DFT results

r2SCAN+rVV10 predicts that Cu2HgTeI2 (space group Cmc21) has a volume per atom of 29.5 Å^3/atom.